DFT results

an SnS-type monolayer of PbSnTe2 (Sn and Te above, Pb and Te below) (uniform P reversal, clamped lattice) was studied in HSE06 on r2SCAN+rVV10 geometries (remark: not checked against measurements; not at this method's own saddle), where its barrier to polarisation reversal equals 3.65 meV per 4-atom cell.

The band of the rock of CH3 bonded to Ga (the higher in wavenumber of 2 such; one mode per cell) at the reacting site after the step GaMe3 → GaMe2* + Me* on clean Ru(0001) (supercell cross-section 1.0 nm²) was studied in r2SCAN+rVV10 (remark: such values missed their lab check in r2SCAN+rVV10; the product may have lower forms), where its ω_harm equals 781 cm⁻¹ and its harmonic wavenumber after deuteration (H → D) equals 599 cm⁻¹.

The [11-2]-oriented open step edge on the (111) face of nickel in #225 (obtained from the unreconstructed stepped (354) surface with single-layer steps and 9.8 Å terraces) was studied in PBEsol, where its reduction in step energy per period due to relaxation equals 103 meV, its number of extra broken bonds per step period relative to the terraces (2.94 Å cutoff) equals 4, its step-edge repeat length equals 4.24 Å and its ledge height equals 2.00 Å.

Ta on Al's site in α-Al2O3 in R-3c (charge +1, spin 1/2, about C1 symmetry, nucleus: Ta with 6 O at 1.91 to 2.09 Å, part of the defect and with the most spin) was studied in HSE06 (remark: transition-metal guests' couplings missed their lab check; much of the isotropic part may be the PAW potential's error; the PAW potential made test molecules' isotropic parts too large; the orbital term is left out, and may be large; the isotropic part lacks core polarization; in a test radical the isotropic part was over 25% off the all-electron value), where its ¹⁸¹Ta isotropic hyperfine constant a equals -486 MHz.

Within HSE06 on r2SCAN+rVV10 geometries, (Zn, Ta) co-doped rutile TiO2 with 4 Zn and 8 Ta on Ti sites in 12 formula units (most stable of the configurations tested, unstressed P42/mnm structure) (remark: not checked against measurements) is found to have a calculated bandgap energy of 4.5 eV.

Ga on Zn's site next to a vacancy of In in InGaZnO4 in P2/m (with its cations ordered, on the In site with 6 O neighbours at a mean 2.19 Å, net spin 1 μB at charge +1 and 2 μB at charge 0, in a metastable form at charge +1) was studied in HISS (remark: may be a broken-symmetry spin state; one charge is never the lowest (negative U); the same atoms are lower as another defect), where its generalised configuration coordinate offset ΔQ between the +1 and 0 charge states equals 3.58 amu^½ Å and its maximum ionic displacement between the +1 and 0 charge states equals 0.23 Å.

The fluorine–hydrogen complex (F_O–H_i) in zircon (ZrSiO4) (charge -1, spin 1/2, about C1 symmetry, nucleus: O with 1 Si at 1.61 Å and 2 Zr at 2.19 Å, 2.19 Å from the atom with the most spin, the lower in isotropic coupling's size of 2 such) was studied in r2SCAN on HSE06 geometries (remark: in a test radical the isotropic part was over 25% off the all-electron value), where its isotropic part of the ¹⁷O hyperfine tensor equals -2.29 MHz and its axial component of the ¹⁷O hyperfine tensor, (A∥ − A_iso)/2 equals -1.40 MHz.

A surface O atom (bonded to Mo of the adsorbate; 3.5 Å above the adsorbate-free surface's top heavy atom) beside reacted MoF6 (split into F5MoO (with O from the slab, on In) and F (on In)) on hydroxyl-terminated bixbyite In2O3(111) with 3.4 bridging OH groups per square nanometer (areal coverage of 0.56 per square nanometer) was studied in r2SCAN on r2SCAN+rVV10 geometries (remark: other products may be lower; less sure, as electrons probably drifted into a level that the hole pulls down), where its Q_Bader of O (final state, incl. core-hole charge) equals -0.47 e.

Mo(CH2CHCHCH2)3(a) → Mo(CH2CHCHCH2)2(CH2CHCCH2)(a) + H(a) on the Mo(110) surface with a preadsorbed hydrogen density of 11.4 atoms/nm² (cell cross-section 1.75 nm^2) was studied in harmonic transition-state theory on rev-vdW-DF2 (remark: this method missed its lab check on clean surfaces' barriers; may be too fast, as any rise to the separated fragments isn't counted), where its 200 °C forward rate constant, log10(k/s⁻¹) equals 8.2, its 300 °C forward rate constant, log10(k/s⁻¹) equals 9.1, its 400 °C forward rate constant, log10(k/s⁻¹) equals 9.7 and its log₁₀ of the reaction probability per gas-surface collision at 300 °C, without blocking by the layer equals 0.0.

Within PBEsol, the band of the antisymmetric Mo-C stretch of C bonded to Mo and O (mixed with the skeletal bend at C bonded to Mo and O; skeletal bend at Mo bonded to five C and O; 3 modes per cell) at the reacting site after the step Mo(CO)6 → Mo(CO)5* + CO on α-cristobalite SiO2(101) with a single-silanol density of 4.9 nm⁻² (supercell cross-section 1.6 nm²) (remark: not checked against measurements; the product may have lower forms; less sure, as it couples to atoms that were held) is found to have an out-of-plane IR intensity per cell of 13 km/mol.

Within r²SCAN, La on Si's site near the interface of SiO2 on Si0.75Ge0.25(001) strained to Si (1.7 Å into the amorphous SiO2 from interface 1, at a site bonded to 4 O, Fermi level at the VBM of Si0.75Ge0.25, against double hcp La and Si) (remark: one site in one model; not checked against measurements) is found to have a defect formation energy in charge state -1 of 0.02 eV.

A C atom (in C6H19HfN3; bonded to 3 H and N; C-N 1.46 Å; one of 4 alike) of reacted Hf(NMe2)4 (split into C6H19HfN3 (with H from the slab, on Hf and O) and C2H7N (with H from the slab, with no bond to the surface)) on (-111) face of monoclinic-phase HfO2 hydroxylated to 2.3 terminal and 2.3 bridging OH nm⁻² with 2.3 coadsorbed H2O nm⁻² (areal coverage of 0.76 per square nanometer) was studied in PBEsol ΔSCF on r2SCAN+rVV10 geometries (remark: not checked against measurements; other products may be lower), where its C 1s CLS referenced to C bonded to 3 H and N in free Hf(NMe2)4, average of 8 like atoms equals -1.04 eV.